Q: What does r²SCAN+rVV10 give for the band of the C-O stretch of O bonded to C and Hf (mixed with the rock of CH3 bonded to C; the higher in wavenumber of 2 such; one mode per cell) at the reacting site after the step O-H* + Hf(OiPr)4 → O-Hf(OiPr)3* + iPrOH on α-cristobalite SiO2(101) slab bearing 4.9 single silanols (≡Si-OH) per square nanometer of surface (1.6 nm² cell) (remark: the product may have lower forms)?
A: The mean length of the stretching bonds is 1.420 Å, the Cartesian force constant between the bond's two atoms (along the bond) is 16.9 eV/Å² and the share of the named motion in the band is 43 %.